At the DFT (r2SCAN) level, Ti2Nb2Co [I4/mmm] shows a ΔHf of -0.1 eV/atom.
According to DFT (r2SCAN), LaAu2AlGe [#129] has a ΔHf of -0.8 eV/atom.
At the DFT (r2SCAN) level, CaCuSn [#62] shows a ΔHf of -0.5 eV/atom.
At the r2SCAN+rVV10 level, KNbS3 [#11] shows a ΔHf of -1.3 eV/atom.